Computed values

Q: What does r2SCANh give for potassium tetracyanozincate (K₂Zn(CN)₄) [Fd-3m, no. 227]?
A: The unit-cell parameter a is 12.510 Å.
When K2Zn(CN)4 (Fd-3m) is measured, a = 12.57 Å (H1_1 (spinel type), diffraction).